DFT results

Crystal & System & Theory & Remark & Bond dissociation energy D_0 [eV] \\
\hline
bond scission in a free RuCl(CO) molecule to form RuCl and CO & - & r2SCAN-D4//ωB97X-D3(BJ) & not checked against measurements; a ground state's spin is unsure & 2.27 \\
the gas-phase dissociation SnCl2(OiPr) → SnCl(OiPr) + Cl & - & PBE0-D3(BJ)//ωB97X-D3(BJ) & not checked against measurements & 1.90 \\
the gas-phase dissociation RhF → Rh + F & - & ωB97M-V//ωB97X-D3(BJ) & not checked against measurements; a ground state's spin is unsure; an atom's spin-orbit lowering may be too small & 4.23 \\
ScOF → ScO + F (gas phase) & - & CCSD(T)//ωB97X-D3(BJ) & not checked against measurements & 6.04 \\
C$_2$F$_5$I → CF$_2$ICF$_2$ + F (gas phase) & parent molecule: pentafluoroiodoethane & PBE0-D3(BJ)//ωB97X-D3(BJ) & not checked against measurements & 5.04 \\
gas-phase dissociation RuCp(CO) → RuCp + CO & - & CCSD(T)//ωB97X-D3(BJ) & not checked against measurements; some of this molecule's thresholds have a large triples correction & 2.34 \\
gas-phase dissociation CH2OMe → CH3OCH + H & parent molecule: methoxymethyl radical & CCSD(T)//ωB97X-D3(BJ) & not checked against measurements & 3.39 \\
the gas-phase dissociation IrHCl → IrCl + H & - & B2GP-PLYP-D3(BJ)//ωB97X-D3(BJ) & not checked against measurements & 2.82 \\
dissociation of gaseous Mg(OAc) into Mg and OAc & - & B2GP-PLYP-D3(BJ)//ωB97X-D3(BJ) & not checked against measurements & 3.64 \\
NbOCl$_3$ → NbCl$_3$ + O (gas phase) & - & CCSD(T)//ωB97X-D3(BJ) & not checked against measurements; some of this molecule's thresholds have a large triples correction & 7.66 \\
ScCl$_2$(SH) → ScCl(SH) + Cl (gas phase) & - & r2SCAN-D4//ωB97X-D3(BJ) & not checked against measurements & 5.28 \\
gas-phase dissociation TaCl5(NHMe2) → TaCl4(NHMe2) + Cl & - & PBE0-D3(BJ)//ωB97X-D3(BJ) & not checked against measurements & 3.67 \\
dissociation of gaseous Hf(OH) into Hf and OH & - & PBE0-D3(BJ)//ωB97X-D3(BJ) & not checked against measurements; an atom's spin-orbit lowering may be too small & 5.55 \\
gas-phase dissociation SnMeI2 → SnMeI + I & - & B2GP-PLYP-D3(BJ)//ωB97X-D3(BJ) & not checked against measurements & 1.45 \\
gas-phase dissociation RuCpCl(CO)2 → RuCl(CO)2 + Cp & - & r2SCAN-D4//ωB97X-D3(BJ) & not checked against measurements & 3.23 \\
RuHF$_3$ → RuHF$_2$ + F (gas phase) & - & ωB97M-V//ωB97X-D3(BJ) & not checked against measurements; a ground state's spin is unsure & 3.20 \\
the gas-phase dissociation RuCpMe → RuCp + CH3 & - & CCSD(T)//ωB97X-D3(BJ) & not checked against measurements; some of this molecule's thresholds have a large triples correction & 3.06 \\
SiHFClBr → SiFClBr + H (gas phase) & - & r2SCAN-D4//ωB97X-D3(BJ) & not checked against measurements & 3.73 \\
SeF$_5$ → SeF$_4$ + F (gas phase) & - & CCSD(T)//ωB97X-D3(BJ) & not checked against measurements & 1.20 \\
gas-phase dissociation Si(OH)2(OEt) → Si(OH)2 + OEt & - & PBE0-D3(BJ)//ωB97X-D3(BJ) & not checked against measurements; a structure keeps a stray imaginary mode & 2.79 \\
CrOF$_4$ → CrOF$_3$ + F (gas phase) & - & B2GP-PLYP-D3(BJ)//ωB97X-D3(BJ) & not checked against measurements; the double hybrid and the other functionals disagree; spin-contaminated & 4.04 \\
VCl$_3$(NCO) → VCl$_2$(NCO) + Cl (gas phase) & - & r2SCAN-D4//ωB97X-D3(BJ) & not checked against measurements & 3.51 \\
bond scission in a free TaO(OH)$_2$ molecule to form TaO(OH) and OH & - & r2SCAN-D4//ωB97X-D3(BJ) & not checked against measurements & 5.59 \\
gas-phase dissociation TiMeF3 → TiF3 + CH3 & - & CCSD(T)//ωB97X-D3(BJ) & not checked against measurements & 2.51 \\